DFT results

crystal, symmetry, system, method, remark, result
cubic ordered In0.25Al0.75P, P-43m, "Ta_In center, ordered phase of the alloy", DD-RSH-CAM, -, emission width at 300 K (hole capture at charge 0) 0.24 eV
a-In-Ga-O (cation ratio In:Ga = 3:1), -, "O atom (bonded to 2 In and 1 Ga; to 3 In and 1 Ga without the defect; 3.27 Å from the defect) at interstitial H (charge +1; as a hydroxyl; nearest metals In at 2.7 Å, In at 2.7 Å, In at 2.8 Å, In at 2.9 Å and In at 3.0 Å)", r²SCAN, such values missed their lab check; a learned potential made the glass; includes a lasting rearrangement of the glass, quadrupole coupling C_Q of ¹⁷O 4.76 MHz; field-gradient asymmetry η 0.53
adlayer of NH on Al/Cu-terminated θ-CuAl2(101), -, surface cell area 1.41 nm², rev-vdW-DF2, -, work function (8.5 per nm²) 3.14 eV; mean Bader charge per adsorbate (8.5 per nm²) -1.55 e
amorphous SiO2 surface with 1.4 free OH/nm², -, "etch step (*O)SiF3 + HF(g) + HF(g) → *OH + HF(g) + SiF4(g) (HF breaking the last Si-O back bond, with a second HF as the proton's relay; once the site has reacted with 2 HF), Si center with bond distances of 1.56, 1.57 and 1.58 Å to F and 1.59 Å to O before reaction, 1.59 Å bond cleaved, 1.45 nm² simulation cell", HSE06-D3(BJ)//r²SCAN+rVV10 with a ωB97M-V cluster correction, "not checked against measurements; one patch of a glass that a learned potential made; one site of one small amorphous model; the surface is metastable, as it has a lower form", "co-adsorption energy of both molecules before reaction (negative if bound) -1.21 eV; reaction energy (from the separated reactants to the separated products) 0.01 eV; reaction energy (from the separated reactants to the adsorbed products, before desorption) -0.94 eV; desorption energy of both gaseous products 0.96 eV"
rocksalt tantalum carbide, Fm-3m, Re_Ta center, GGA-PBEsol, not checked against measurements, relaxation volume -2.0 Å³; slope of the formation energy with tensile biaxial strain in the (001) plane 73 meV/%; slope of the formation energy with tensile strain under uniaxial stress along [100] 31 meV/%
the aqueous cleavage of the Si-Si bond of Si(SiH3)3-SiH3 (a cluster model of silicon) by NH2O⁻, -, "3 further explicit waters, etchant at 1 mol/L, associative path", r²SCAN-D4/SMD//B3LYP-D4, this method missed its lab check, Gibbs energy of the product complex relative to the separated reactants (25 °C) -23.5 kJ/mol
SiHI2(ads) → SiI2(ads) + H(ads) over F-precovered (14.4 per nm²) Ru/Si-terminated RuSi(110) of the CsCl type, -, surface cell area 0.97 nm², optB88-vdW//rev-vdW-DF2, "the same calculation in rev-vdW-DF2 missed its lab check on clean surfaces' barriers; the layer has a lower arrangement that the search missed; the surface itself rearranges; the layer rearranges into a lower form than its reference; the search may have missed a lower arrangement of the layer; may include a further rebuilding of the surface; the layer is metastable; only an estimate, as no saddle converged", "energy of the transition state less that on the clean surface, both relative to the gas 1.96 eV"
isolated Bi adatom at the A-type step (square microfacet) of Hf(0001), -, -, r²SCAN+rVV10, this method missed its lab check on barriers; the program warned about an electronic state; the slab's magnetism may be an artefact, "hopping barrier along the step's foot 0.226 eV; barrier for descending the step by exchange, from its upper edge 0.552 eV; Ehrlich-Schwoebel barrier by exchange (descent saddle less terrace saddle) 0.500 eV"
orthorhombic palladium monosilicide, Pnma, "MnP-type, b < a < c, (001)[010] shear, all other stress components relaxed", r²SCAN, the structure may change to another form before the highest stress; past the first instability in r2SCAN, volume change (at 31.5% shear strain) 1.4 %
amorphous InGaZnO4 (cooled at 270 K/ps), -, "In atom (neighbours O at 2.12, 2.17, 2.38, 2.42 and 2.47 Å; nearest metal Ga at 3.01 Å; 2.26 Å from the defect) with the most spin in its sphere at an O vacancy holding one H (charge 0; as H on metal; the missing O was bonded to 2 In, 1 Ga and 1 Zn; nearest metals In at 2.1 Å, Zn at 2.2 Å, In at 2.3 Å, Ga at 3.2 Å and Ga at 3.4 Å)", HSE06 on r²SCAN geometries, a learned potential made the glass; it may ionize in a larger cell; this form is never the stable one in HSE06, net s spin on the atom (in its PAW sphere) 0.252 electrons; net p spin on the atom (in its PAW sphere) 0.062 electrons; net d spin on the atom (in its PAW sphere) 0.005 electrons
tetragonal Ta4N3, I4/mmm, "Sn hopping between interstitial positions, vacancy-ordered rock-salt structure", r²SCAN, -, Bader charge of Sn (at the transition state) -0.76 e; magnetic moment of Sn (at the transition state) 0 μB; relaxation volume (at the transition state) 29.8 Å³; shortest Sn-Ta distance (at the transition state) 2.47 Å; shortest Sn-N distance (at the transition state) 2.83 Å
reaction Rh(C2H4)2(acac)* → Rh(C2H4)(acac)* + C2H4* on Rh(211) precovered with 5.6 CH3 per nm², -, "1.78 nm² cell, acac: acetylacetonate", RPBE//rev-vdW-DF2, "DFT didn't follow the whole path; the reactant is unbound in this method, so this means little", activation barrier from the adsorbed reactant 0.45 eV
polar Pca2₁ phase of Hf0.75Zr0.25O2 with 12.5 cat.% Ga and compensating vacancies on 3.12% of O sites, -, "fully relaxed, one Hf21Zr7Ga4O62 SQS, lowest unconstrained polarization switching pathway found for 32 f.u.", GGA-PBEsol, not checked against measurements, switching barrier 48.1 meV per formula unit
"free-standing Hf0.5Zr0.5O2 slab (parent phase: monoclinic P21/c, orientation: (111), cation layers: 5)", -, "Hf/Zr in alternate layers, double-sided adsorption, 3 NH3 per side, cell area 49 Å²", r²SCAN+rVV10, the same calculation in HSE06 missed its lab check; sensitive to the arrangement of H; the k-mesh can miss a band edge, "ionisation energy (from the bulk band edge, mean of both faces) 4.50 eV"
corundum (alumina), -, "Be_Al center, charge 0, spin 1/2, about C1 symmetry, nucleus: Al with 6 O at 1.86 to 2.00 Å, 2.0 Å from the atom with the most spin", HSE, the isotropic part lacks core polarization, principal ²⁷Al hyperfine value (smallest in size) -9.54 MHz; principal ²⁷Al hyperfine value (middle in size) -12.2 MHz; principal ²⁷Al hyperfine value (largest in size) -12.4 MHz
H diffusion along the (11-24)[1-100] symmetric tilt grain boundary in hcp Ru, -, -, GGA-PBEsol, the same calculation in r2SCAN missed its lab check, "activation energy including any defect formation (along [1-100]) 0.84 eV; activation energy including any defect formation (along [22-4-3]) 0.73 eV; activation energy in the easiest direction minus the bulk's 0.15 eV; activation energy in the easiest direction minus the bulk's, plus the segregation energy -0.26 eV"